1. non-crystalline silicon oxycarbide containing 9 atom % C but no H (simulation cell Si$_{42}$C$_{10}$O$_{64}$), one HF molecule, lowest-energy site in one cell, centered 2.61 Å from the nearest atom of the pristine glass, shortest contact H–O 1.69 Å: rev-vdW-DF2 on r2SCAN+rVV10 geometries (remark: not checked against measurements; the glass is a bond-switching model; for the intact gas, which may also react with the glass) incorporation energy relative to the isolated gas species (negative if bound) -0.44 eV
2. hydroxylated monoclinic HfO$_{2}$ ($\bar{1}$11) facet with 2.3 terminal OH and 2.3 μ-OH groups per nm², N atom (bonded to C and N, and to Hf of the surface) of intact adsorbed 1,2,4-triazole, adsorbed at an areal density of 0.76/nm²: HSE06 ΔSCF on r2SCAN+rVV10 geometries (remark: not checked against measurements) core-level N 1s binding-energy shift (relative to N bonded to C and N in gaseous triazole) -0.35 eV
3. pseudomorphic Os on Pt(100): r2SCAN+rVV10 (remark: this method missed its lab check on wetting; the program warned about an electronic state) ΔE per atom for adding monolayer 2 from unstrained bulk metal -0.25 eV, ΔE per atom for adding monolayer 3 from unstrained bulk metal 0.47 eV
4. amorphous oxide with a metal composition of In:Ga:Zn = 1:3:2, O atom (bonded to 1 In and 2 Ga; 3.04 Å from the defect) at an O vacancy holding one H (charge +1; as H on metal; the missing O was bonded to 3 Ga and 1 Zn; nearest metals Ga at 1.8 Å, Ga at 2.2 Å, Ga at 2.3 Å, Zn at 2.3 Å and Ga at 2.9 Å): DFT-r2SCAN (remark: not checked against measurements; a learned potential made the glass; without the cell's charged background, about 0.2 eV higher per unit of positive charge; with the core hole its sign may differ) O 1s binding energy shift in the initial-state approximation, relative to the O mean in the pristine film 0.09 eV, initial-state chemical shift of the O 1s XPS binding energy from the same atom's defect-free value 0.10 eV
5. 4H-SiC in P63mc, vanadium (V, which isn't a vacancy) on Si's site, on the quasi-cubic site of Si, net spin 0 μB at charge +1 and 1 μB at charge 0: DFT-HSE06 (remark: such values missed their lab check) energy released on relaxing charge state +1 from the equilibrium geometry of charge state 0 to its own 0.36 eV, Huang–Rhys factor S for relaxation in charge state +1 from the geometry of charge state 0 4.1, 1D effective phonon energy ħΩ, charge +1, +1/0 CCD 80 meV, energy released on relaxing charge state 0 from the equilibrium geometry of charge state +1 to its own 0.36 eV, Huang–Rhys factor S for relaxation in charge state 0 from the geometry of charge state +1 4.2, 1D effective phonon energy ħΩ, charge 0, +1/0 CCD 79 meV
6. bond scission of adsorbed HCOOH that gives CHOH* and O* on copper (111): r2SCAN+rVV10//rev-vdW-DF2 (remark: not checked against measurements) ΔE$_{rxn}$ (species adsorbed separately) 1.42 eV
7. amorphous SiO2 with 4.1 OH per nm², reaction O-H* + HfCp(NMe2)3 → O-Hf(C5H5)(NMe2)2* + HNMe2 (HfCp(NMe2)3 = (cyclopentadienyl)tris(dimethylamido)hafnium) at a full inhibitor layer of pivalic acid (bound by tBuCOOH + OH* → C5H9O2* + H2O; 2.8 per nm²), less one molecule per cell,, 1.45 nm² cell: rev-vdW-DF2//r2SCAN+rVV10 (remark: not checked against measurements; an unconfirmed saddle; one patch of a glass that a learned potential made; the slab has a lower form) E$_{TS}$ − E(separated reactants) -0.10 eV, E$_{a}$ from the adsorbed state 0.82 eV, TS energy on the inhibited surface relative to that on the uninhibited surface, each at its best site 1.36 eV
8. Sn-substituted 4H-SiC (P63mc, 2.78% of C atoms replaced, dopant density 1.3×10²¹ cm⁻³), periodic supercell, dopant charge state q = 0, h site next to 4 Si, undoped r2SCAN cell parameters, site point group 3m, SOC not included: TASK on r2SCAN geometries (remark: not checked against measurements; another form is close in energy, and other methods may prefer it) v$_{doped}$/v$_{undoped}$ (conduction band velocity, supercell folding corrected, at the filling level for one electron per dopant) 0.98, unfolded conduction-band spectral weight at the Fermi level expected for one electron per dopant 80 %, tin admixture in the conduction band at the level reached if each dopant gave one electron 4.6 %, CB weight on replaced host atom (undoped, at E$_{F}$ for n = N$_{dopant}$) 0.7 %
9. fcc Ir(111) / 6 atomic planes of Ta-terminated anti-CdI2-type Ta2N(0001) / fcc Ir(111) junction, bottom layer first, near-coincidence cell with 9, 7 and 9 surface unit cells, strain no more than 0.2%, twist angles between neighbouring crystals' close-packed directions θ$_{1}$ = 19°, θ$_{2}$ = 19°, parallel lead orientations (no twin): PBEsol + SOC + Landauer transport (remark: the same calculation in r2SCAN missed its lab check on sharp joins of pure metals; an idealized interface) RA product 1.35 fΩ m², mean probability of electron backscattering at the interface 71.0 %, area-normalized Landauer conductance 0.5254 ×10¹⁵ S/m²
10. N interstitial at a (131) twin boundary in C54-phase TiSi$_{2}$, solute coverage 2.74 nm⁻², axes a < b < c: DFT-r2SCAN minimum N-Si distance 1.82 Å, minimum N-Ti distance 2.04 Å, Bader charge of the N solute -2.30 e, expansion normal to the boundary relative to the clean boundary 0.11 Å
11. the reaction Mo(C2H5)F4* → Mo(C2H4)F4* + H* on Mo(110): rev-vdW-DF2 (remark: this method puts whole depositions too far uphill) ΔE$_{rxn}$ (species adsorbed separately) -0.82 eV
12. a shorted capacitor of polar (Pca21) Hf0.5Zr0.5O2 (001) between W(110) electrodes, 8 cation planes thick, ordered alloy, bcc W strained to fit the film, abrupt single-domain model, polarization counted from cubic fluorite, with 1/2 O removed and 1/2 F added for each outermost cation at its top interface, polarized away from the top interface, at the interface that the polarization points toward: r2SCAN+rVV10 (remark: not checked against measurements) height of the first electrode layer above the film's outermost cations 2.54 Å, Δz$_{buckling}$ (first electrode layer) 0.35 Å, σ$_{Bader}$ (electrode half next to the interface) -0.13 e/nm², mean Bader charge on the outermost oxygen atoms of the film -1.26 e, furthest extent of the film's oxygen beyond its last cation layer towards the electrode 0.89 Å